Simulation summary

[HSE06] TeZr2 [No. 12], (100)-oriented surface, 7.6 Å thick film: calculated E_g = 0.00 eV
[r²SCAN+D3(BJ)] In2SSb2Te5 [No. 8]: atomic volume = 30.9 Å^3/atom
[PBEsol] Ge6Sn [No. 44], Al incorporated on the Ge sublattice (site 2 of 7), 1-in-24 replacement (remark: doubtful: it relaxed to a cell whose proportions differ from the given one's by over 8%): substitution energy = 0.21 eV
[mBEEF] C3Si2Sn3 [No. 8]: directionally averaged hole effective mass (harmonic mean) = 0.309 m_e